DFT results

Crystal & Space group & System & Functional & Remark & Work function [eV] \\
\hline
tetragonal Hf$_5$MoFe$_4$ (110) & #123 & 8.8 Å film & HSE06 & doubtful & 4.46 \\
trigonal La$_2$Au$_6$Al (11$\bar{2}$0) & #164 & 12.5 Å film & PBEsol & - & 4.35 \\
tetragonal NbRh$_4$Al$_5$ (110) & #123 & 6.3 Å film & r2SCAN & - & 4.63 \\
tetragonal Zr$_2$PtSi$_2$ (100) & #127 & 12.7 Å film & HISS+SOC & - & 3.48 \\